{"compound": "rhombohedral NiFe", "space_group": "R-3m", "system": "(10-10) surface plane, 5.0 Å thick layer", "method": "LDA", "E_vac − EF [eV]": 4.63}
{"compound": "orthorhombic TiMo", "space_group": "Cmmm", "system": "(010) surface plane, 11.7 Å thick layer", "method": "PBEsol", "E_vac − EF [eV]": 4.17}
{"compound": "WNb", "space_group": "Cmmm", "system": "(100) surface, 6.4 Å film", "method": "LDA", "E_vac − EF [eV]": 4.16}
{"compound": "C49 TiSi2", "system": "(001) surface plane, 5.3 Å thick layer", "method": "r2SCAN", "E_vac − EF [eV]": 4.52, "observed": "TiSi2 (Fddd): work function 3.95 eV"}
{"compound": "orthorhombic IrNiSi2", "space_group": "Pmc21", "system": "(010) surface plane, 17.9 Å thick layer", "method": "PBE", "E_vac − EF [eV]": 4.69}
{"compound": "tetragonal Li2MnCoAs2", "space_group": "P-4m2", "system": "(001) surface plane, 6.2 Å thick layer", "method": "PBE", "remark": "doubtful", "E_vac − EF [eV]": 2.94}
{"compound": "PtAu", "space_group": "P-6m2", "system": "(11-20) surface, 9.7 Å film", "method": "r²SCAN+rVV10", "E_vac − EF [eV]": 5.24}
{"compound": "hexagonal TaN", "space_group": "P-6m2", "system": "(11-20) surface plane, 4.4 Å thick layer", "method": "r2SCAN", "E_vac − EF [eV]": 4.24, "observed": "TaN (phase not stated): work function 4.3 eV (film, approximate, gate metal)"}
{"compound": "ordered TiTe1.5S0.5", "system": "two-dimensional structure", "method": "PBEsol", "E_vac − EF [eV]": 4.99}
{"compound": "PtBi2", "space_group": "I4/mmm", "system": "(100) surface, 8.5 Å film", "method": "PBE", "E_vac − EF [eV]": 4.35}
{"compound": "trigonal Ti2Co2NiSi4", "space_group": "P3m1", "system": "(11-20) surface plane, 7.5 Å thick layer", "method": "PBE", "E_vac − EF [eV]": 4.26}
{"compound": "orthorhombic ScZr3Si4", "space_group": "Imm2", "system": "(100) surface plane, 9.5 Å thick layer", "method": "rVV10", "E_vac − EF [eV]": 4.17}
{"compound": "orthorhombic ordered W0.6Mo0.4", "space_group": "Fmmm", "system": "(010) surface plane, 6.7 Å thick layer", "method": "PBE", "E_vac − EF [eV]": 4.80}
{"compound": "PtTe2", "system": "(10-10) film, about 14 Å thick", "method": "PBEsol", "E_vac − EF [eV]": 4.85}
{"compound": "ordered HfTe1.5S1.5", "system": "Zr-on-Hf substitution (ZrHf) (10-fold site) in a sheet, biaxial strain ε∥ = +1%, Zr doping level 12.5%", "method": "r²SCAN+D3(BJ)-ATM", "remark": "doubtful", "E_vac − EF [eV]": 4.81}
{"compound": "tetragonal RuRhAl2", "space_group": "P4/mmm", "system": "(110) surface plane, 10.5 Å thick layer", "method": "BLYP", "E_vac − EF [eV]": 4.37}
{"compound": "AgInSn", "space_group": "P3m1", "system": "(11-20) surface, 5.2 Å film", "method": "r2SCAN", "remark": "doubtful", "E_vac − EF [eV]": 4.28}
{"compound": "HfZr3N4", "space_group": "Imm2", "system": "(100) surface, 6.3 Å film", "method": "PBEsol", "E_vac − EF [eV]": 3.78}
{"compound": "CrB2", "system": "(11-20) film, about 7 Å thick", "method": "PBEsol", "E_vac − EF [eV]": 5.61}
{"compound": "hexagonal TaSi2", "system": "(0001) surface plane, 8.7 Å thick layer", "method": "LDA", "E_vac − EF [eV]": 4.41, "observed": "TaSi2 (P6222): work function 4.71 eV (298 K)"}
{"compound": "Pt2Mo-type VNi2", "space_group": "Immm", "system": "(001) surface, 15.0 Å film", "method": "PBEsol", "E_vac − EF [eV]": 4.99}
{"compound": "trigonal TiMoC", "space_group": "P3m1", "system": "(11-20) surface plane, 4.5 Å thick layer", "method": "PBE", "E_vac − EF [eV]": 3.46}
{"compound": "rutile VO2", "space_group": "P42/mnm", "system": "(001) surface plane, 7.0 Å thick layer", "method": "PBEsol", "E_vac − EF [eV]": 4.71, "observed": "VO2 (P21/c): work function 4.81 eV"}
{"compound": "tetragonal Cr2In", "space_group": "I4/mmm", "system": "(110) surface plane, 8.5 Å thick layer", "method": "r2SCAN", "E_vac − EF [eV]": 4.73}